First-principles data

ScAl₇N₈ (scandium aluminum nitride) in Cm, #8, Gd_Sc center, alloy with ordered site occupancies by DD-RSH-CAM -> r_min(Gd–N), charge state q = +1 2.16 Å, Gd displacement from the ideal lattice site, charge state +1 0.14 Å, r_min(Gd–N), charge state q = 0 2.17 Å, Gd displacement from the ideal lattice site, charge state 0 0.02 Å